Crystal & Space group & Theory & Volume [Å³/atom] \\
\hline
ZnKNaS$_2$ & P3m1, #156 & PET-OMat-S (machine-learned potential) & 25.1 \\
Ti$_2$BiKO$_6$ & Pmm2, #25 & r²SCAN & 13.1 \\
GaSeH & P1, #1 & rVV10 & 21.6 \\
SnGeSeTe & Pm & SevenNet-l3i5 (machine-learned potential) & 29.0 \\
Zr$_2$HfSe$_3$S$_3$ & P1, #1 & rVV10 & 24.6 \\
CuIr$_2$Sc$_4$ & R$\bar{3}$m, #166 & r²SCAN & 18.6 \\
Y3SnC & Pm-3m & PBEsol & 22.6 \\
CdZnSrGeSi & C2, #5 & HSE06 & 21.7 \\